Calculations on tetragonal indium aluminum phosphide In<sub>3</sub>Al<sub>2</sub>P<sub>5</sub> (space group I-4m2, #119) (ε<sub>biax</sub> = +2% in the (001) plane, all other strains zero) with r2SCAN+D4 yield an electron effective mass of 0.15 m0.
Calculations on La3NbO7 (space group Cmcm) (+2.4% uniaxial strain along [100]) with LDA (remark: doubtful) yield an electron effective mass of 1.59 m0.
With GGA-PBEsol, we obtain for rhombohedral yttrium lutetium oxide Y<sub>3</sub>LuO<sub>6</sub> (space group R3, #146) (ε<sub>biax</sub> = +3.6% in the (0001) plane, all other strains zero) an electron effective mass of 0.42 m0.
Calculations on trigonal Zn<sub>2</sub>Cd<sub>2</sub>S<sub>3</sub>Se (space group P3m1, #156) with LDA yield an electron effective mass of 0.10 m0.
Calculations on trigonal AsGa<sub>4</sub>AlN<sub>6</sub> (space group P3m1, #156) with GGA-PBE (remark: doubtful: the gap is so narrow that the bands may be inverted) yield an electron effective mass of 1.10 m0.
With optB86b-vdW, we obtain for Pb4SSeTe2 (space group Pmm2) (+1.6% biaxial strain in the (001) plane, other dimensions held) (remark: doubtful: the result may have an error that comes from the set-up or the analysis) an electron effective mass of 0.15 m0.
Calculations on GeSi2N4 (space group Pm) (-2% biaxial strain in the (100) plane) with RPBE yield an electron effective mass of 0.44 m0.
With LDA, we obtain for monoclinic mercury cadmium telluride HgCd<sub>5</sub>Te<sub>6</sub> (space group Cm, #8) an electron effective mass of 0.03 m0.
Calculations on 6H-ZnS (ε<sub>biax</sub> = -4.5% in the (0001) plane, all other strains zero) with GGA-PBE yield an electron effective mass of 0.19 m0. Experimentally, unstrained ZnS (phase not stated) has an electron mass of 0.28 m_e (at Γ).
Calculations on monoclinic Sc<sub>3</sub>BN<sub>4</sub> (space group Pm, #6) with RPBE yield an electron effective mass of 0.89 m0.
With GGA-PBE, we obtain for Sc2InAlN4 (space group Cm) an electron effective mass of 0.53 m0.
With LDA+U, we obtain for Sr2TiSnO6 (space group Amm2) (on the lattice of Ba2TiSnO6) an electron effective mass of 0.34 m0.
Calculations on rhombohedral magnesium zinc oxide Mg<sub>4</sub>Zn<sub>3</sub>O<sub>7</sub> (space group R-3m, #166) (uniaxial [0001] strain of +0.75%) with LDA yield an electron effective mass of 0.28 m0.
Calculations on monoclinic Sn<sub>2</sub>S<sub>3</sub>Se (space group Cm, #8) (external pressure of 6 GPa) with LDA (remark: doubtful) yield an electron effective mass of 0.25 m0.
Calculations on rhombohedral Pb<sub>2</sub>SeTe (space group R-3m, #166) with GGA-PBE yield an electron effective mass of 0.13 m0.
Calculations on monoclinic copper indium aluminum oxide Cu<sub>4</sub>In<sub>3</sub>AlO<sub>8</sub> (space group P2/m, #10) (external pressure of 4 GPa) with WC yield an electron effective mass of 0.48 m0.
With GGA-PBE, we obtain for SnGeSi2O8 (space group Imm2) (at 5 GPa) an electron effective mass of 0.32 m0.
Calculations on trigonal Sr<sub>3</sub>O<sub>2</sub>Se (space group P-3m1, #164) with mBJ yield an electron effective mass of 0.52 m0.
With r²SCAN, we obtain for orthorhombic cesium copper chloride CsCu<sub>2</sub>Cl<sub>3</sub> (space group Cmcm, #63) (+3% (001) biaxial strain) an electron effective mass of 0.44 m0.
Calculations on monoclinic thallium gold sulfide TlAu<sub>3</sub>S<sub>2</sub> (space group C2/m, #12) with GGA-PBE (remark: doubtful) yield an electron effective mass of 0.26 m0.
With r²SCAN, we obtain for chalcopyrite ZnGeAs<sub>2</sub> (-1.5% (110) biaxial strain) an electron effective mass of 0.05 m0.
With PW91, we obtain for cubic SrSnO3 (space group Pm-3m) (at 7.5 GPa) an electron effective mass of 0.22 m0.
Calculations on cubic SnSi<sub>3</sub>C<sub>4</sub> (space group P-43m, #215) (uniaxial [111] strain of +1.6%) with GGA-PBEsol yield an electron effective mass of 0.49 m0.
With GGA-PBEsol, we obtain for orthorhombic K<sub>6</sub>Cl<sub>5</sub>Br (space group Cmmm, #65) an electron effective mass of 0.38 m0.